Co5Pt4 (I4/mmm)
functional: r2SCAN
remark: doubtful: two programs disagree under PBEsol
absorption index k at 589 nm: 4.519

Ag₂HgSnS₂Se₂ (Amm2)
functional: r2SCAN+D3(BJ)
remark: doubtful
absorption index k at 589 nm: 0.819

Ca₄Al₂Ge₂AsP (Pm)
functional: r2SCANh
remark: doubtful
absorption index k at 589 nm: 0.437

In₄Al₂Sb₃As₃ (P4̄m2), +1.2% biaxial strain in the (001) plane
functional: r2SCAN
remark: doubtful
absorption index k at 589 nm: 0.933

Hf₂Ta₆SiGe₃ (C2)
functional: PBEsol
remark: doubtful: two programs disagree under PBEsol
absorption index k at 589 nm: 2.967

W3MoO12 (I4mm), +1.2% uniaxial strain along [100]
functional: HSE06
remark: doubtful
absorption index k at 589 nm: 0.015

RuCo₈ (I4/mmm)
functional: PBEsol
remark: doubtful
absorption index k at 589 nm: 4.667
absorption index k at 193 nm: 1.963

Pb₄SSe₂Te (Cccm)
functional: LDA
remark: doubtful
absorption index k at 589 nm: 3.949

W₃ReO₁₂ (I4mm)
functional: SCAN
remark: doubtful
absorption index k at 589 nm: 0.113

HgSe (mercury selenide) (I4̄3m)
functional: r2SCAN
remark: doubtful: two programs disagree under PBEsol
absorption index k at 589 nm: 0.791

Cr₇Ge (Pm3̄)
functional: PBEsol
remark: doubtful: two programs disagree under PBEsol
absorption index k at 589 nm: 4.859

Ag3CuS2 (I41/a), -0.8% biaxial strain in the (001) plane
functional: DD-r2SCANH
remark: doubtful
absorption index k at 589 nm: 0.195